Calculated properties

A (001) slab of hafnium dioxide [P2_1/c] (baddeleyite structure, axes a < b < c, β = 100°, 15.6 Å slab, cut between atomic planes 0.21 Å apart, with O outermost on both sides, reconstructed in a cell of 5.11 × 10.36 Å) was studied in r²SCAN (remark: on a k-mesh that may miss the band edges), where its calculated band gap of the slab (with its surface states) equals 4.68 eV.

The recoil ejection of H from the surface of rearranged form of amorphous Si3N4 with NH2 and NH (kick along the outward normal to the H atom, which has 1 H-N bond to the surface and is outermost, 1.16 nm² cell at 0 K) was studied in r²SCAN (remark: a learned potential made the glass; on a coarse k-mesh that may miss the band edges), where its calculated band gap of the slab (before the kick) equals 4.21 eV.

The recoil ejection of SiHF from the surface of slab of Si(100)-(2×1) with each dimer atom capped by one H and HF subsequently added at an areal density of 0.8 nm⁻² (COM kick to SiHF along the outward normal, 2 Si-Si bonds to slab, group's Si at depth 1.34 Å from topmost atom, A_cell = 1.18 nm², T = 0 K) was studied in r²SCAN (remark: on a coarse k-mesh that may miss the band edges), where its calculated band gap of the slab (before the kick) equals 1.75 eV.

Within r²SCAN, the recoil ejection of OH from the surface of α-quartz SiO2(0001) with 9.7 geminal silanols per nm² (center-of-mass impulse on OH along the outward normal, with its O atom 0.01 Å below the highest atom and 1 O-Si bond to the substrate, cell area 1.44 nm², T = 0 K) (remark: on a coarse k-mesh that may miss the band edges) is found to have a calculated band gap of the slab (before the kick) of 6.52 eV.